Simulation summary

lithium strontium plutonium chloride LiSrPuCl6 (P-31c) by r²SCAN+rVV10 shifted to the HSE06 gap => onset of direct absorption at 1 per μm 5.91 eV, calculated onset above band gap 2.25 eV, onset of direct absorption at 10 per μm 6.20 eV, direct absorption at 589 nm 0.00 per μm, efficiency of an ideal solar cell 0.5 μm thick by direct absorption 0.1 %
Sb2O2(CO3) (Cm) by r²SCAN+rVV10 shifted to the HSE06 gap => onset of direct absorption at 1 per μm 3.93 eV, calculated onset above band gap 0.32 eV, onset of direct absorption at 10 per μm 4.67 eV, direct absorption at 589 nm 0.00 per μm, efficiency of an ideal solar cell 0.5 μm thick by direct absorption 0.1 %